DFT results

| crystal | symmetry | system | functional | remark | result | expt. |
|---|---|---|---|---|---|---|
| BaHfS3 | P3m1 | - | DFT-PBEsol | - | cell parameter a 4.433 Å; c-axis lattice parameter 7.176 Å; D_calc 5.602 g/cm3; mean NN distance 2.642 Å; minimum atomic pair distance r_min 2.373 Å | - |
| trigonal CsKRb2Zr2F12 | P3m1 | - | DFT-PBEsol | - | effective mass of electrons 3.31 m₀ | - |
| rhombohedral Ga5PAs4 | R3m | - | DFT (LDA) | - | effective mass of electrons 0.03 m₀ | - |
| rhombohedral Hf2CH | R-3m | substitutional nitrogen on the carbon site, 1 out of 7 | DFT-PBE | doubtful: it includes the strain energy of another functional's geometry | substitution energy -1.58 eV | - |
| (100)-oriented orthorhombic PtNi3Al4 surface | Cmmm | thickness t = 5.8 Å | DFT-PBEsol | - | E_vac − E_F 4.16 eV | - |
| weberite-type Na2NiAlF7 | - | neutral nickel vacancy, 44 atoms per supercell | DFT-PBEsol | - | mean outward NN displacement Δr around the defect 0.118 Å; maximum atomic displacement in the host lattice 0.437 Å | - |
| (110)-oriented cubic GaN surface | - | thickness t = 6.4 Å | PBE0@PBE | - | electron affinity 3.53 eV | GaN (P63mc): electron affinity 4.1 eV |
| Pt2SSe2Te | P3m1 | neutral Pt vacancy (next to 3 S and 3 Te), 24-atom cell, from the pure elements | r2SCAN+rVV10 | doubtful: it includes the strain energy of another functional's geometry | formation enthalpy 2.92 eV | - |
| MnZnTe2 | R3m | - | DFT-PBEsol | not the ground state; doubtful: the moment doesn't fit the electron count, so bands are partly filled on this k-mesh | maximum local spin moment 4.211 Bohr magnetons | - |
| Ti3WC2 | Ima2 | neutral C vacancy (next to 4 Ti and 2 W), 24-atom cell, from the pure elements | DFT-r2SCAN | - | formation enthalpy 2.49 eV | - |
| cubic Al3GaAs4 | P-43m | - | B3LYP | - | calculated band gap 2.42 eV | Ga0.25Al0.75As (alloy, F-43m): band gap 2.0 eV (300 K, indirect, Schottky barrier photoresponse) |
| monoclinic Al4HfZrC5 | Cm | - | rev-vdW-DF2 | - | D(E) averaged from about 0.4 eV below to about 0.4 eV above E_F 0.154 states/eV per atom | - |
| (11-20)-oriented trigonal C2Si surface | P3m1 | thickness t = 8.8 Å | DFT-PBE | - | electron affinity 4.84 eV | - |
| (11-20)-oriented rhombohedral Pb5S3Te2 surface | R-3m | thickness t = 8.6 Å | DFT (LDA) | doubtful: it includes the strain energy of another functional's geometry | surface energy γ 0.41 J m-2 | - |
| orthorhombic Ba2ZrTiO6 | Amm2 | - | DFT-PBE | doubtful | hole effective mass m_h* harmonically averaged over directions 1.324 m₀ | - |
| (11-20)-oriented rhombohedral FeCo2Ni4 surface | R-3m | thickness t = 4.9 Å | DFT-PBEsol | - | net spin moment 1.31 μ_B/atom | - |
| (100)-oriented tetragonal PdNiGe surface | P4/nmm | thickness t = 5.5 Å | RPBE | doubtful: it includes the strain energy of another functional's geometry | surface energy γ 1.38 J m-2 | - |
| MnGa | P213 | (001) surface, 7.1 Å film | DFT-PBEsol | - | surface energy γ 1.57 J m-2 | - |
| tetragonal Ni2MnFe | P4/mmm | - | DFT-PBE | - | softest optical mode frequency at q = 0 (negative if unstable) 145.8 cm^-1 | - |
| (11-20)-oriented rhombohedral Mg2Hg2S3Se surface | R3m | thickness t = 8.4 Å | DFT-r2SCAN | - | electron affinity 4.26 eV | - |
| (11-20)-oriented delafossite AuAlO2 surface | R-3m | thickness t = 8.7 Å | DFT-PBE | - | IP 4.56 eV | - |
| MnPtSe3S | - | 2D form | DFT-r2SCAN | - | maximum local spin moment 3.231 Bohr magnetons | - |
| (110)-oriented tetragonal MoCrAl surface | I4mm | thickness t = 4.3 Å | MACE-MPA-0 (machine-learned potential) | - | surface energy γ 1.96 J m-2 | - |
| beta-Sn | - | - | r2SCAN+rVV10 | - | D(E) averaged from about 0.4 eV below to about 0.4 eV above E_F 0.462 states/eV per atom | - |